## rhombohedral Rb4La3UTe8 [R-3m]
r2SCAN+rVV10 results
m*$_{DOS}$ (electrons): 0.52 m_0
effective density of states at the conduction band edge at 300 K: 9.3e+18 per cm³
energy separation to the next conduction band of the same spin: 0.02 eV
exchange splitting between the conduction band minima of the two spin channels: 0.12 eV
effective mass of holes: 19 m_0
hole density-of-states effective mass: 7.2 m_0

## Co$_4$Ga$_3$Sn [#166]
r²SCAN results
atomic volume: 12.6 Å³ per atom

## tetragonal Cu2MnAlSe4 [I-42m]
r²SCAN results
saturation magnetisation μ_0M_s: 0.26 T
spin polarization P at the Fermi energy: 100 %

## NiPt [#6]
r²SCAN results
net spin moment μ$_S$ from a spin-orbit calculation: 1.19 μB per formula unit

## PbPuBr$_6$ [#12]
r2SCAN+rVV10 results
magnetization M: 0.50 μB/atom

## VMn$_2$Pd$_6$ [#69]
r²SCAN results
atomic volume: 14.7 Å³ per atom

## WMo$_8$ [#139]
r²SCAN results
first-neighbor distance r(Mo–Mo): 2.73 angstrom
distance between the nearest tungsten and molybdenum atoms: 2.73 angstrom

## Sc$_3$Ni$_8$Sb [#160]
r²SCAN results
atomic volume: 13.4 Å³ per atom

## CsC4O3SF9 [P21]
HSE results
calculated minimum direct energy gap: 7.58 eV
calculated band gap with SOC: 7.58 eV

## Ti$_5$Fe$_4$Ni [#123]
r²SCAN results
remark: metallic, and in good metals electrons carry most of the heat
B/G: 1.64
longitudinal sound velocity v$_L$: 5.86 km/s
speed of sound (transverse waves): 3.40 km/s
average acoustic velocity: 3.77 km/s
Debye temperature θ$_D$: 476 K
minimum lattice thermal conductivity κ$_{min}$: 1.3 W/(m·K)

## C$_{15}$H$_7$FO$_2$ [#2]
r2SCAN+rVV10 results
calculated minimum direct energy gap: 2.18 eV

## MgFe$_6$Sn$_6$ [#191]
r²SCAN results
first-neighbor distance r(Fe–Fe): 2.69 angstrom
distance between the nearest iron and tin atoms: 2.69 angstrom
distance between the nearest magnesium and tin atoms: 2.95 angstrom

## Nb$_2$Te$_3$ [#12]
r2SCAN+rVV10 results
single-crystal elastic constant C44: 50.0 GPa
single-crystal elastic constant C55: 28.1 GPa
single-crystal elastic constant C66: 47.2 GPa
single-crystal elastic constant C15: -14.6 GPa
single-crystal elastic constant C25: -14.8 GPa
single-crystal elastic constant C35: -26.9 GPa

## ordered NiSn$_{0.5}$Ge$_{0.5}$ [#57]
r²SCAN results
product of resistivity and electron mean free path along the least favourable axis: 13.3 ×10⁻¹⁶ Ω m²

## ZrRh$_4$Al$_5$ [#123]
r²SCAN results
width of the hyperbolic region: 0.00 eV
mean interband ε″ (800–2500 nm): 37

## K$_2$AgNbS$_4$ [#70]
r2SCAN+rVV10 shifted to the HSE06 gap results
zero-frequency electronic refractive index: 2.21
high-frequency relative permittivity: 4.87
589 nm refractive index: 2.35
birefringence Δn at long wavelengths: 0.124
birefringence (λ = 589 nm): 0.146
Abbe's number: 10

## SrPd$_5$Ge$_3$ [#63]
r²SCAN results
distance between the nearest palladium and germanium atoms: 2.39 angstrom
distance between the nearest strontium and germanium atoms: 3.38 angstrom

## Tl3AuO6 [P-1]
r²SCAN results
avg. Bader vol. (Tl): 15.7 Å^3
avg. Bader vol. (Au): 17.2 Å^3
avg. Bader vol. (O): 12.1 Å^3

## RbTbGeBr6 [P312]
HSE results
remark: 4f levels left out
calculated band-gap energy: 4.33 eV

## MnZn$_5$ [#38]
r²SCAN results
atomic volume: 14.1 Å³ per atom

## Ir$_2$CuSn [#225]
r²SCAN results
average net Bader charge per Ir atom: -0.72 e
average net Bader charge per Cu atom: 0.34 e
average net Bader charge per Sn atom: 1.10 e

## NaSr$_2$InCl$_6$ [#146]
r2SCAN+rVV10 results
effective mass of electrons: 1.20 m_0

## Cs$_2$PuO$_2$Br$_4$ [#14]
r2SCAN+U results
E$_{form}$: -2.05 eV/atom

## NaCuPaSe$_4$ [#11]
r²SCAN results
plasma frequency ω$_p$: 2.42 eV
√⟨v_F²⟩: 6.63 ×10⁵ m/s
λ × ρ$_0$: 56.6 ×10⁻¹⁶ Ω m²
smallest principal plasma frequency: 0.08 eV
maximum plasma frequency: 4.18 eV
ρ × λ (best axis): 18.9 ×10⁻¹⁶ Ω m²

## Zr2Fe3Ge [P63/mmc]
r²SCAN results
atomic volume: 15.1 Å³ per atom

## Ni$_3$VSeS$_3$ [#160]
r²SCAN results
nickel 3d occupation number per atom: 8.7
centre of gravity of the occupied Ni 3d states with respect to the Fermi energy: -2.01 eV
vanadium 3d occupation number per atom: 4.0
centre of gravity of the occupied V 3d states with respect to the Fermi energy: -2.78 eV
selenium 4p occupation number per atom: 4.5
centre of gravity of the occupied Se 4p states with respect to the Fermi energy: -3.82 eV

## Sr$_3$SnBr$_4$F$_4$ [#99]
HSE results
calculated band-gap energy: 3.79 eV

## Ca2Zn3Ga2 [C2/m]
r²SCAN results
plasma frequency ω$_p$: 5.17 eV
√⟨v_F²⟩: 7.14 ×10⁵ m/s
λ × ρ$_0$: 14.1 ×10⁻¹⁶ Ω m²
smallest principal plasma frequency: 3.84 eV
maximum plasma frequency: 5.95 eV
ρ × λ (best axis): 10.9 ×10⁻¹⁶ Ω m²

## Y$_2$SiBr$_2$ [#164]
r2SCAN+rVV10 results
magnitude of C$_Q$(Br): 14.1 MHz
frequency of the uppermost Br NQR line: 7.07 MHz

## ZrIr$_2$Zn [#225]
r²SCAN results
zirconium 4d occupation number per atom: 3.1
centre of gravity of the occupied Zr 4d states with respect to the Fermi energy: -3.70 eV
iridium 5d occupation number per atom: 8.1
centre of gravity of the occupied Ir 5d states with respect to the Fermi energy: -3.28 eV
zinc 3d occupation number per atom: 10
centre of gravity of the occupied Zn 3d states with respect to the Fermi energy: -7.45 eV

## SrHfF$_6$ [#225]
HSE results
calculated minimum direct energy gap: 9.28 eV
calculated band gap with SOC: 9.27 eV
calculated min. direct gap (incl. SOC): 9.27 eV

## C$_{22}$H$_{12}$N$_4$ [#2]
r2SCAN+rVV10 shifted to the HSE06 gap results
n(589 nm) at 40° from the a axis: 1.31
real part of the refractive index at 589 nm with the electric field 34° off the b axis: 2.03
refractive index (589 nm, 43° from c): 7.36